Formula & System & Method & Remark & Reacting Ti-O distance at the transition state (shorter of two) [Å] & Reacting Ti-O distance at the transition state (longer of two) [Å] & Reacting Cl-Ti distance at the transition state (shorter of two) [Å] & Reacting Cl-Ti distance at the transition state (longer of two) [Å] \\
\hline
clean TiN(100) & reaction [C2H3O2]* + TiCl4 → Cl* + [C2H3O2]TiCl3* at a full inhibitor layer of acetic acid (bound by AcOH → C2H3O2* + ½ H2; 5.6 per nm²), 1.78 nm² cell & r²SCAN+rVV10 & an unconfirmed saddle & 1.90 & 4.72 & 2.45 & 2.82 \\